Simulation summary

At the r2SCAN ΔSCF level, Sn on Si's site next to a vacancy of O in alpha-quartz SiO2 (P3221) (charge 0, atom: O with 1 Si at 1.60 Å and 1 Sn at 1.97 Å, 2.0 Å from the defect) (remark: such values missed their lab check) shows an O 1s binding energy shift with respect to the pristine bulk of -1.29 eV, an initial-state O 1s binding-energy shift with respect to the pristine crystal of -0.59 eV and a core-hole screening component of the oxygen 1s XPS chemical shift vs. the defect-free crystal of -0.70 eV.
According to PBEsol ΔSCF on HSE06 geometries, an O atom (bonded to 2 Si at 1.62 Å with an angle of 156°; 5.4 Å into the amorphous SiO2 from the interface) in a stack of SiO2 on Si(111) (model 2) (remark: atoms' shifts narrowly missed their lab check; one small model of the interface) has a ΔBE(O 1s) vs. the amorphous SiO2 interior mean of 0.09 eV, an initial-state O 1s CLS (vs. a-SiO2 interior average) of 0.04 eV and a final-state contribution to the O 1s core-level shift relative to the mean line inside the amorphous SiO2 of 0.05 eV.
According to PBEsol ΔSCF on r2SCAN+rVV10 geometries, an O atom (bonded to H and C, and to Al of the surface) of intact adsorbed MeOH on bare α-Al2O3(0001) (coverage 0.73 per nm²) (remark: not checked against measurements) has an O 1s BE shift from O bonded to H and C in methanol vapor of 1.13 eV.
According to LAK ΔSCF on r2SCAN geometries, an O atom (neighbours Ga at 1.80 Å (which has 3 O), Zn at 2.20 Å (5 O), In at 2.22 Å (5 O), In at 2.40 Å (6 O); 2.51 Å from the defect) at an O vacancy (charge +2; the missing O was bonded to 2 In, 1 Ga and 1 Zn; nearest metals Ga at 2.2 Å, In at 2.3 Å, In at 2.6 Å, Zn at 3.7 Å and Zn at 3.7 Å) in amorphous InGaZnO4 with a low mass density of 5.53 g cm⁻³ (remark: not checked against measurements; a learned potential made the glass; includes a lasting rearrangement of the glass; without the cell's charged background, about 0.2 eV higher per unit of positive charge) has an E_B(O 1s) − ⟨E_B(O 1s, defect-free film)⟩ of 0.63 eV.